Calculated properties

Q: What does transition-state theory on PBEsol give for isolated Bi(ads) at step B (triangular microfacet) of Ti(0001) (remark: the same calculation in r2SCAN+rVV10 missed its lab check on barriers; the program warned about an electronic state; only a scale, as the barrier is under 3 kT)?
A: The rate per path of hopping on the terrace (25 °C) is 1.5e+11 s⁻¹, the rate per path of hopping on the terrace (100 °C) is 2.2e+11 s⁻¹, the rate per path of hopping on the terrace (250 °C) is 3.4e+11 s⁻¹ and the rate per path of hopping on the terrace (400 °C) is 4.3e+11 s⁻¹.

Q: What does transition-state theory on r2SCAN+rVV10 give for a single Bi adatom at a close-packed step of Pt(100) (remark: this method missed its lab check on barriers; the program warned about an electronic state)?
A: The rate per path of hopping on the terrace (25 °C) is 2.5e-06 s⁻¹, the rate per path of hopping on the terrace (100 °C) is 0.0098 s⁻¹, the rate per path of hopping on the terrace (250 °C) is 120 s⁻¹ and the rate per path of hopping on the terrace (400 °C) is 22000 s⁻¹.

Q: What does transition-state theory on RPBE with PBEsol's prefactor give for isolated Cu(ads) at step B (triangular microfacet) of Pd(111) (remark: the same calculation in r2SCAN+rVV10 missed its lab check on barriers; the slab's magnetism may be an artefact; only a scale, as the barrier is under 3 kT)?
A: The rate per path of hopping on the terrace (250 °C) is 2.3e+11 s⁻¹ and the rate per path of hopping on the terrace (400 °C) is 3.8e+11 s⁻¹.

Q: What does transition-state theory on PBEsol with r2SCAN+rVV10's prefactor give for a single In adatom at a close-packed step of Al(100) (remark: the same calculation in r2SCAN+rVV10 missed its lab check on barriers)?
A: The rate per path of hopping on the terrace (25 °C) is 1.5e+07 s⁻¹, the rate per path of hopping on the terrace (100 °C) is 1.6e+08 s⁻¹, the rate per path of hopping on the terrace (250 °C) is 2.3e+09 s⁻¹ and the rate per path of hopping on the terrace (400 °C) is 1e+10 s⁻¹.

Q: What does transition-state theory on RPBE with r2SCAN+rVV10's prefactor give for a single magnesium adatom at an A-type step, with its square microfacet, on Ag(111) (remark: the same calculation in r2SCAN+rVV10 missed its lab check on barriers; only a scale, as the barrier is under 3 kT)?
A: The rate per path of hopping on the terrace (25 °C) is 5.4e+11 s⁻¹, the rate per path of hopping on the terrace (100 °C) is 7.1e+11 s⁻¹, the rate per path of hopping on the terrace (250 °C) is 9.7e+11 s⁻¹ and the rate per path of hopping on the terrace (400 °C) is 1.2e+12 s⁻¹.

Q: What does transition-state theory on r2SCAN+rVV10 with PBEsol's prefactor give for a single Au adatom at a B step (with a triangular microfacet) of Ru(0001) (remark: this method missed its lab check on barriers; the program warned about an electronic state; the slab's magnetism may be an artefact)?
A: The rate per path of hopping on the terrace (25 °C) is 9.2e+09 s⁻¹ and the rate per path of hopping on the terrace (100 °C) is 2.4e+10 s⁻¹.